1. Ca1 Ir1 P1 [P2_13, #198], Au_Ir, 1 in 8: HSE12s density of states within about 0.4 eV of the Fermi level 0.232 states/eV per atom
2. Sn4Cd2Te5S [Cmmm]: HSE06 hybrid DFT volume 30.1 Å³ per atom
3. In1 Mg1 Pt1 [I4mm, #107]: r2SCAN+SOC formation energy -0.56 eV per atom
4. Ag1 Ti2 [I4/mmm, #139], Pt_Ti, 1 in 18: PET-OMat-S (machine-learned potential) substitution energy -0.82 eV
5. Co1 Mn1 O4(110) surface [Imma, #74], 4.0 Å film: HISS (remark: doubtful: this k-mesh is coarse for a metal) electron affinity 5.43 eV
6. Ga1 In1 P1 Sb1 [Cm, #8]: HSE06 hybrid DFT calculated widest gap near the Fermi level 0.394 eV, calculated gap between filled and empty levels 0.394 eV
7. Ir1 Ni4 Pd3 Si8 [Cm, #8], neutral Pd_i, 32-atom cell: HISS density of states within about 0.4 eV of the Fermi level 0.200 states/eV per atom
8. Br1 O1 Sc1, Zr_Sc in a sheet, 1 in 8: HSEsol calculated widest gap near the Fermi level 3.333 eV, calculated gap between filled and empty levels 1.206 eV, net spin moment of the cell 1 μB, largest spin moment on one atom 0.449 μB
9. La4 Sr1 Te5 [I4/mmm, #139]: HSE06 hybrid DFT calculated band gap 0.00 eV
10. Ag1 Au1 In4 Yb2 [Amm2, #38]: PET-OMat-S (machine-learned potential) shear modulus (Hill average) 21.95 GPa, Young's modulus (Hill average) 59.70 GPa, highest zone-centre vibration of the computed cell 155.3 cm⁻¹, energy of mixing from YbAuIn2 and YbAgIn2 in the Cmcm structure 2.712 meV/atom, Poisson's ratio (Hill average) 0.360, longitudinal speed of sound in a polycrystal 3.167 km/s
11. Ge2 La1 Pd1 Zn1 [I-4m2, #119]: r2SCAN meta-GGA density of states within about 0.2 eV of the Fermi level 0.243 states/eV per atom
12. K2NiF4-type Ca2SiO4(001) surface, 11.6 Å film: MACE-MPA-0 (machine-learned potential) surface energy 0.77 J/m²
13. Au2 Nb1(001) surface [I4/mmm, #139], 6.0 Å film: HSE06 hybrid DFT calculated band gap 0.00 eV
14. C1 Ge6 Si7 [R3, #146], Al_Si (site 2 of 3), 1 in 14: r2SCAN meta-GGA lattice constant a 10.02 Å, lattice constant c 9.328 Å, mean distance from the doped site to its nearest neighbour 2.042 Å, change in volume per atom 0.761 %
15. Ti4FeZn [P4/mmm], (101) surface, 11.3 Å film: DFT (PBEsol) density of states within about 0.2 eV of the Fermi level 0.904 states/eV per atom
16. Cs2PdI2Br4 [I4/mmm], Te substituting for Br, 1 in 16: vdW-DF-cx (remark: doubtful: it includes the strain energy of another functional's geometry) substitution energy 1.60 eV